First-principles data

Compound & Case & Method & Remark & Result \\
\hline
shorted MIM structure with TiC(001) plates and a (001)-oriented P4mm BaTiO$_3$ insulator & 17 cation planes thick, ending in TiO2, rock-salt TiC strained to fit the film, abrupt single-domain model & r²SCAN+rVV10 & not checked against measurements & principal strain ε$_{min}$ of the electrode constrained to the film lattice (negative if compressive) -8.2 %; maximum principal strain of the electrode matched to the film (tensile positive) -8.2 % \\
cubic BAs & H$_\text{i}$, uncharged, spin moment 1 μ$_B$ per defect, 1e20 defects per cm³ & PBEsol (partly with r²SCAN force constants) + T-matrix and Boltzmann transport & the same calculation in r2SCAN missed its lab check; leaves out scattering by the defect's spin or reorientation; from a small supercell, whose images affect the defect strongly; rough, as an atom is too loosely held to be harmonic & LTC at 300 K with a 20 nm boundary MFP 19.6 W m⁻¹ K⁻¹; LTC at 300 K with a 100 nm boundary MFP 56.6 W m⁻¹ K⁻¹; LTC at 300 K with a 1000 nm boundary MFP 120 W m⁻¹ K⁻¹ \\
amorphous SiO$_2$ film surface with an areal OH density of 4.1/nm² & reaction O-H* + Hf(NMe2)4 → O-Hf(NMe2)3* + HNMe2 (Hf(NMe2)4 = tetrakis(dimethylamido)hafnium) at a full inhibitor layer of acetic acid (bound by AcOH + OH* → C2H3O2* + H2O; 3.4 per nm²), surface cell area 1.45 nm² & rev-vdW-DF2//r²SCAN+rVV10 & not checked against measurements; from a constrained structure, not a true saddle; one patch of a glass that a learned potential made; the slab has a lower form & ΔE$_{TS}$ (vs. separated reactants) 0.32 eV; activation barrier from the adsorbed state 1.14 eV \\
gas-phase reaction NbEtF4 → NbF4 + Et & - & a collision-limit estimate on PBE0-D3(BJ) & not checked against measurements & upper bound on log10(k∞/s⁻¹) at 200 °C -3.6; upper bound on log10(k∞/s⁻¹) at 300 °C 0.5; upper bound on log10(k∞/s⁻¹) at 400 °C 3.3 \\